Task: estimate the PBE+D3(BJ) result for 1T-HfSe₂.
Answer: minimum optical phonon frequency ω_min at the Γ point (imaginary modes negative) 97.28 cm-1 and average high-frequency dielectric constant 12.67
As measured, it has an electronic permittivity of 8.05 (in the basal plane, infrared reflectivity).

Q: What does GW (G0W0 from PBE) give for Mg₃CTe (space group Pm-3m) ((001) plane strained biaxially by +2.4%)?
A: The computed minimum direct energy gap is 1.021 eV.

Q: What does GGA-PBEsol give for Bi₄Cd₃Nb₂ (space group P-43m)?
A: The N(E) within ~0.2 eV of E_F is 0.811 states/eV per atom.

Q: What does GW (G0W0 from LDA) give for 3C-SiC (space group F-43m) (uniaxial strain ε = +1% along [001])?
A: The computed energy band gap is 2.2 eV.
Experiment gives unstrained SiC (β, sphalerite, F-43m) a band gap of 2.3 eV (298 K).

Q: What does r²SCAN give for a 2D slab of ZrHfS₄ (under an in-plane biaxial strain of -3%)?
A: The computed minimum direct energy gap is 1.193 eV.

Q: What does revTPSS give for PbZn (space group P-6m2)?
A: The cell volume per atom is 23 Å³ per atom.

Task: estimate the MACE-MPA-0 (machine-learned potential) result for AlB2-type LuSi₂ ((0001) plane strained biaxially by +0.5%) (remark: without LO-TO splitting).
Answer: maximum zone-center phonon frequency (no LO-TO splitting) 420 cm-1

Task: estimate the SevenNet-0 (machine-learned potential) result for MnNbBaSb₂ (space group I-4m2).
Answer: cell volume per atom 27 Å³ per atom